Calculated properties

formula, space group, system, functional, remark, result
RbHfSe2, P-3m1, -, r2SCAN+rVV10, -, calculated band gap E_g 0.00 eV
indium aluminum nitride (InAlN2), P3m1, -, r2SCAN, -, maximum directional lattice thermal conductivity at 300 K from the Boltzmann transport equation with r2SCAN 98.77 W m⁻¹ K⁻¹
TcCuAl2, P4/mmm, -, r2SCAN, -, mean atomic volume 13.3 A^3/atom
dizirconium silicide (Zr2Si), I4/mcm, -, PBEsol, -, magnetic moment 0.00 Bohr magnetons per atom
SrPrAl3O7, Cmm2, -, r2SCAN, -, K_0 120 GPa
Ti6ON2(103) surface, Pnnm, -, r2SCAN, -, surface energy per unit area 2.49 J m-2
thallium yttrium telluride (TlYTe2), R-3m, -, phonons at Γ and the response to a field (r2SCAN+rVV10), -, static dielectric constant used in AMSET 19.7; effective polar optical phonon energy 16 meV
hafnium selenide (Hf4Se), I-42d, (100) facet, r2SCAN, -, surface energy per unit area 1.92 J m-2
cesium dysprosium chloride (CsDy2Cl7), Pnma, -, HSE06, 4f levels left out, calculated minimum direct energy gap 5.85 eV; calculated fundamental gap including spin–orbit effects 5.82 eV
γ-indium(III) selenide, -, -, "AMSET without the carriers' screening of phonons (r2SCAN's bands fitted to HSE06's, with spin-orbit coupling)", -, "fraction of hole scattering due to polar phonons in the pure crystal at 600 K 97 %; p-type power factor anisotropy at 600 K (AMSET, best-axis peak over worst-axis value at the same doping) 1.5; peak thermoelectric power factor (PF) for holes along the most favorable axis calculated with AMSET at 600 K 3.4 μW/(cm K²); AMSET-predicted p-type electrical conductivity at a carrier density of 10¹⁹ cm⁻³ and T = 600 K 3 S/cm; hole drift mobility μ computed using AMSET at a carrier density of 10¹⁹ cm⁻³ and 600 K 2 cm2/V·s"
Cu2HgSiSe2S2, C2, (100) surface, r2SCAN, -, surface energy per unit area 0.31 J m-2
intermetallic Zr4ZnGa3, Pmm2, -, r2SCAN, -, K_0 120 GPa